Formula, Symmetry, Case, Method, Result
tetragonal Cu₄CrTeBr₆, #119, -, r2SCAN+U, shear modulus 8 GPa; Young's modulus 21 GPa
double perovskite Ba₂YSbO₆, -, element: Y, "r2SCAN, harmonic", "lowest optical phonon at Γ (negative if imaginary) by r2SCAN 26 cm⁻¹; highest phonon at Γ without the LO shift by r2SCAN 760 cm⁻¹; lowest phonon among the waves that double the cell (negative if imaginary) by r2SCAN 80 cm⁻¹; most imaginary phonon (negative, or 0 if there is none) by r2SCAN 0 cm⁻¹; top of the phonon spectrum by r2SCAN 760 cm⁻¹; mean phonon frequency by r2SCAN 296 cm⁻¹"